DFT results

1. Ag2BeSiSe4 [I-4]: r²SCAN u_rms,∥c(Se, 298 K) 0.122 Å, square root of the mean-square displacement (MSD) of Se along an axis normal to c at 298 K 0.107 Å
2. Ca3YTi4O12 [Pm]: r²SCAN+U rms displacement of Ca along the a axis at 298 K 0.081 Å, rms displacement of Ca along the b axis at 298 K 0.083 Å, u_rms,∥c(Ca, 298 K) 0.080 Å, rms displacement of Y along the a axis at 298 K 0.072 Å, rms displacement of Y along the b axis at 298 K 0.070 Å, u_rms,∥c(Y, 298 K) 0.067 Å
3. FeCu2AsO6 [P1]: r²SCAN+U rms displacement of As along the a axis at 298 K 0.056 Å, rms displacement of As along the b axis at 298 K 0.057 Å, u_rms,∥c(As, 298 K) 0.056 Å, rms displacement of O along the a axis at 298 K 0.071 Å, rms displacement of O along the b axis at 298 K 0.074 Å, u_rms,∥c(O, 298 K) 0.074 Å
4. Be2RbF5 [C2]: r²SCAN rms displacement of Rb along the a axis at 298 K 0.138 Å, rms displacement of Rb along the b axis at 298 K 0.140 Å, u_rms,∥c(Rb, 298 K) 0.170 Å, rms displacement of Be along the a axis at 298 K 0.109 Å, rms displacement of Be along the b axis at 298 K 0.116 Å, u_rms,∥c(Be, 298 K) 0.137 Å
5. Mn2CoSiO4 [Cm]: r²SCAN+U rms displacement of Co along the a axis at 298 K 0.103 Å, rms displacement of Co along the b axis at 298 K 0.086 Å, u_rms,∥c(Co, 298 K) 0.094 Å, rms displacement of Mn along the a axis at 298 K 0.090 Å, rms displacement of Mn along the b axis at 298 K 0.086 Å, u_rms,∥c(Mn, 298 K) 0.102 Å
6. IrLaGe [I41md]: r²SCAN u_rms,∥c(La, 298 K) 0.093 Å, square root of the mean-square displacement (MSD) of La along an axis normal to c at 298 K 0.101 Å, u_rms,∥c(Ir, 298 K) 0.088 Å, square root of the mean-square displacement (MSD) of Ir along an axis normal to c at 298 K 0.097 Å, u_rms,∥c(Ge, 298 K) 0.088 Å, square root of the mean-square displacement (MSD) of Ge along an axis normal to c at 298 K 0.092 Å
7. GaScSr2S5 [Cmc21]: r²SCAN rms displacement of Ga along the a axis at 298 K 0.086 Å, rms displacement of Ga along the b axis at 298 K 0.098 Å, u_rms,∥c(Ga, 298 K) 0.095 Å, rms displacement of S along the a axis at 298 K 0.089 Å, rms displacement of S along the b axis at 298 K 0.098 Å, u_rms,∥c(S, 298 K) 0.096 Å
8. ZnAl4S7 [Pmn21]: r²SCAN+rVV10 rms displacement of Zn along the a axis at 298 K 0.110 Å, rms displacement of Zn along the b axis at 298 K 0.175 Å, u_rms,∥c(Zn, 298 K) 0.106 Å, rms displacement of Al along the a axis at 298 K 0.102 Å, rms displacement of Al along the b axis at 298 K 0.104 Å, u_rms,∥c(Al, 298 K) 0.097 Å
9. CaGe2NbO7 [C2]: r²SCAN rms displacement of Nb along the a axis at 298 K 0.066 Å, rms displacement of Nb along the b axis at 298 K 0.065 Å, u_rms,∥c(Nb, 298 K) 0.068 Å, rms displacement of O along the a axis at 298 K 0.097 Å, rms displacement of O along the b axis at 298 K 0.094 Å, u_rms,∥c(O, 298 K) 0.111 Å
10. Ga2Cu2Te3S [C2]: r²SCAN+rVV10 rms displacement of Te along the a axis at 298 K 0.098 Å, rms displacement of Te along the b axis at 298 K 0.096 Å, u_rms,∥c(Te, 298 K) 0.095 Å, rms displacement of S along the a axis at 298 K 0.094 Å, rms displacement of S along the b axis at 298 K 0.098 Å, u_rms,∥c(S, 298 K) 0.097 Å
11. Al2Zn3Te6 [R3]: r²SCAN+rVV10 u_rms,∥c(Zn, 298 K) 0.126 Å, square root of the mean-square displacement (MSD) of Zn along an axis normal to c at 298 K 0.126 Å, u_rms,∥c(Al, 298 K) 0.108 Å, square root of the mean-square displacement (MSD) of Al along an axis normal to c at 298 K 0.114 Å, u_rms,∥c(Te, 298 K) 0.105 Å, square root of the mean-square displacement (MSD) of Te along an axis normal to c at 298 K 0.110 Å
12. Ag2ScGaSe4 [I-4]: r²SCAN+rVV10 u_rms,∥c(Se, 298 K) 0.168 Å, square root of the mean-square displacement (MSD) of Se along an axis normal to c at 298 K 0.154 Å
13. InMgCuTe3 [Cm]: r²SCAN+rVV10 rms displacement of In along the a axis at 298 K 0.128 Å, rms displacement of In along the b axis at 298 K 0.129 Å, u_rms,∥c(In, 298 K) 0.131 Å, rms displacement of Te along the a axis at 298 K 0.120 Å, rms displacement of Te along the b axis at 298 K 0.123 Å, u_rms,∥c(Te, 298 K) 0.122 Å
14. RbAs [P212121]: r²SCAN+rVV10 rms displacement of Rb along the a axis at 298 K 0.162 Å, rms displacement of Rb along the b axis at 298 K 0.200 Å, u_rms,∥c(Rb, 298 K) 0.168 Å, rms displacement of As along the a axis at 298 K 0.139 Å, rms displacement of As along the b axis at 298 K 0.147 Å, u_rms,∥c(As, 298 K) 0.136 Å
15. In2Zn3Se6 [R3]: r²SCAN+rVV10 u_rms,∥c(Zn, 298 K) 0.123 Å, square root of the mean-square displacement (MSD) of Zn along an axis normal to c at 298 K 0.119 Å, u_rms,∥c(In, 298 K) 0.110 Å, square root of the mean-square displacement (MSD) of In along an axis normal to c at 298 K 0.114 Å, u_rms,∥c(Se, 298 K) 0.107 Å, square root of the mean-square displacement (MSD) of Se along an axis normal to c at 298 K 0.107 Å
16. Ag2BaSiSe2S2 [C2]: r²SCAN+rVV10 rms displacement of S along the a axis at 298 K 0.112 Å, rms displacement of S along the b axis at 298 K 0.110 Å, u_rms,∥c(S, 298 K) 0.106 Å
17. Ga3In2As3S3 [Pmm2]: r²SCAN+rVV10 rms displacement of As along the a axis at 298 K 0.093 Å, rms displacement of As along the b axis at 298 K 0.097 Å, u_rms,∥c(As, 298 K) 0.098 Å, rms displacement of S along the a axis at 298 K 0.163 Å, rms displacement of S along the b axis at 298 K 0.110 Å, u_rms,∥c(S, 298 K) 0.115 Å
18. Zn2LaPN4 [I-42m]: r²SCAN u_rms,∥c(N, 298 K) 0.081 Å, square root of the mean-square displacement (MSD) of N along an axis normal to c at 298 K 0.066 Å
19. PbSe2O5 [P21/c]: r²SCAN rms displacement of Pb along the a axis at 298 K 0.132 Å, rms displacement of Pb along the b axis at 298 K 0.128 Å, u_rms,∥c(Pb, 298 K) 0.120 Å, rms displacement of Se along the a axis at 298 K 0.107 Å, rms displacement of Se along the b axis at 298 K 0.112 Å, u_rms,∥c(Se, 298 K) 0.112 Å
20. AgIn2PSe2 [I-4m2]: r²SCAN+rVV10 u_rms,∥c(Ag, 298 K) 0.219 Å, square root of the mean-square displacement (MSD) of Ag along an axis normal to c at 298 K 0.223 Å, u_rms,∥c(In, 298 K) 0.134 Å, square root of the mean-square displacement (MSD) of In along an axis normal to c at 298 K 0.122 Å, u_rms,∥c(P, 298 K) 0.128 Å, square root of the mean-square displacement (MSD) of P along an axis normal to c at 298 K 0.114 Å
21. Sr2SnS4 [Ama2]: r²SCAN+rVV10 rms displacement of Sr along the a axis at 298 K 0.147 Å, rms displacement of Sr along the b axis at 298 K 0.126 Å, u_rms,∥c(Sr, 298 K) 0.125 Å, rms displacement of Sn along the a axis at 298 K 0.099 Å, rms displacement of Sn along the b axis at 298 K 0.106 Å, u_rms,∥c(Sn, 298 K) 0.094 Å
22. t-selenium: r²SCAN+rVV10 u_rms,∥c(Se, 298 K) 0.112 Å, square root of the mean-square displacement (MSD) of Se along an axis normal to c at 298 K 0.156 Å
23. GaInZnTe2Se2 [P1]: r²SCAN+rVV10 rms displacement of Se along the a axis at 298 K 0.111 Å, rms displacement of Se along the b axis at 298 K 0.115 Å, u_rms,∥c(Se, 298 K) 0.107 Å
24. SnCuYSe3 [P21/m]: r²SCAN u_rms,∥c(Y, 298 K) 0.110 Å
25. NbZnLaBaO6 [P1]: r²SCAN rms displacement of Zn along the a axis at 298 K 0.078 Å, rms displacement of Zn along the b axis at 298 K 0.080 Å, u_rms,∥c(Zn, 298 K) 0.080 Å, rms displacement of Nb along the a axis at 298 K 0.062 Å, rms displacement of Nb along the b axis at 298 K 0.063 Å, u_rms,∥c(Nb, 298 K) 0.063 Å
26. BaGeB2S6 [P1]: r²SCAN rms displacement of B along the a axis at 298 K 0.085 Å, rms displacement of B along the b axis at 298 K 0.090 Å, u_rms,∥c(B, 298 K) 0.090 Å, rms displacement of S along the a axis at 298 K 0.088 Å, rms displacement of S along the b axis at 298 K 0.092 Å, u_rms,∥c(S, 298 K) 0.089 Å
27. IrLa2LiO6 [P21/c]: r²SCAN rms displacement of Ir along the a axis at 298 K 0.061 Å, rms displacement of Ir along the b axis at 298 K 0.064 Å, u_rms,∥c(Ir, 298 K) 0.061 Å, rms displacement of O along the a axis at 298 K 0.088 Å, rms displacement of O along the b axis at 298 K 0.091 Å, u_rms,∥c(O, 298 K) 0.089 Å
28. YP3O9 (yttrium metaphosphate) [C2221]: r²SCAN rms displacement of Y along the a axis at 298 K 0.072 Å, rms displacement of Y along the b axis at 298 K 0.070 Å, u_rms,∥c(Y, 298 K) 0.077 Å, rms displacement of P along the a axis at 298 K 0.071 Å, rms displacement of P along the b axis at 298 K 0.074 Å, u_rms,∥c(P, 298 K) 0.082 Å
29. Ga2Bi2BaO7 [C2]: r²SCAN rms displacement of Ba along the a axis at 298 K 0.112 Å, rms displacement of Ba along the b axis at 298 K 0.119 Å, u_rms,∥c(Ba, 298 K) 0.108 Å, rms displacement of Bi along the a axis at 298 K 0.101 Å, rms displacement of Bi along the b axis at 298 K 0.103 Å, u_rms,∥c(Bi, 298 K) 0.105 Å
30. tavorite vanadium fluorophosphate: r²SCAN+U rms displacement of V along the a axis at 298 K 0.062 Å, rms displacement of V along the b axis at 298 K 0.077 Å, u_rms,∥c(V, 298 K) 0.063 Å, rms displacement of P along the a axis at 298 K 0.064 Å, rms displacement of P along the b axis at 298 K 0.067 Å, u_rms,∥c(P, 298 K) 0.064 Å
31. TiRhMnS4 [Cm]: r²SCAN rms displacement of Ti along the a axis at 298 K 0.086 Å, rms displacement of Ti along the b axis at 298 K 0.087 Å, u_rms,∥c(Ti, 298 K) 0.077 Å, rms displacement of S along the a axis at 298 K 0.087 Å, rms displacement of S along the b axis at 298 K 0.083 Å, u_rms,∥c(S, 298 K) 0.082 Å
32. RuBaSbO6 [P312]: r²SCAN u_rms,∥c(Ba, 298 K) 0.079 Å, square root of the mean-square displacement (MSD) of Ba along an axis normal to c at 298 K 0.103 Å, u_rms,∥c(Ru, 298 K) 0.084 Å, square root of the mean-square displacement (MSD) of Ru along an axis normal to c at 298 K 0.064 Å, u_rms,∥c(Sb, 298 K) 0.081 Å, square root of the mean-square displacement (MSD) of Sb along an axis normal to c at 298 K 0.065 Å